{"compound": "(11-20)-oriented PbVAsO6 surface", "space_group": "P312", "system": "10.0 Å thick film", "method": "r²SCAN", "specific surface energy [J m⁻²]": 0.36}
{"compound": "NbNi2Te2Se", "space_group": "P2_1/m", "system": "atomically thin sheet, 2 layers thick", "method": "HSE06+D3(BJ)", "vacuum work function [eV]": 4.97}
{"compound": "FeNbF6", "space_group": "Fm-3m", "method": "GGA-PBEsol", "density of electronic states g(E) within roughly 0.4 eV on either side of the Fermi level [states/eV per atom]": 0.565, "spin polarisation in the vicinity of the Fermi level [%]": -98.70, "max. atomic spin moment ms [μB]": 3.455}
{"compound": "In3N2P", "space_group": "Cc", "system": "Se substituting for P, 1 in 6", "method": "r²SCAN+D3(BJ)-ATM", "remark": "doubtful: it includes the strain energy of another functional's geometry", "substitutional energy [eV]": -0.30}
{"compound": "SrTaNO2", "space_group": "Pm", "system": "neutral Va_Ta (next to 3 N and 3 O), supercell of 30 atoms", "experimental value": "undoped SrTaNO2 (perovskite, I4/mcm): optical gap = 2.2 eV (diffuse reflectance)", "method": "rSCAN", "calculated largest gap near EF [eV]": 0.743, "calculated energy gap between occupied and unoccupied states [eV]": 0.743}
{"compound": "KPO2H2", "space_group": "C2/c", "system": "neutral H vacancy, 24-atom cell", "method": "GGA-PBEsol", "M_tot per cell [μB]": 1}
{"compound": "Ti5V7", "space_group": "P-3m1", "system": "Zr_Ti (next to 6 V), 1 out of 15", "method": "HSE", "remark": "doubtful: the cells may differ in a second way, such as a distortion that only some of them made, so their differences needn't come from the stated change", "substitutional energy [eV]": -0.01}
{"compound": "La3Cu4P4", "space_group": "Immm", "system": "neutral O_i, supercell of 33 atoms", "method": "HISS", "density of electronic states g(E) within roughly 0.4 eV on either side of the Fermi level [states/eV per atom]": 0.227}